Simulation summary

Within ωB97M-V//r2SCAN+rVV10, hexafluoroacetylacetone (enol) adsorbed on α-quartz SiO2(0001) with 9.7 geminal silanols per nm² (associative (non-dissociative) adsorption at 0.70 nm⁻²) (remark: the same calculation in r2SCAN+rVV10 missed its lab check) is found to have an E_slab+ads − E_slab − E_ads,free of -0.60 eV.
Within r2SCAN+rVV10, SiMe3Cl adsorbed on Si(100)-(2×1), with one F on each dimer atom (coverage 0.85 per nm², intact) (remark: not checked against measurements) is found to have an E_slab+ads − E_slab − E_ads,free of -0.51 eV.